First-principles data

| formula | symmetry | method | N(EF) with SOC [per eV per atom] |
|---|---|---|---|
| rhombohedral Mo4 V1 W8 | No. 166 | r²SCAN | 0.38 |
| monoclinic As1 La4 P1 Sb2 | No. 10 | r²SCAN+rVV10 | 0.07 |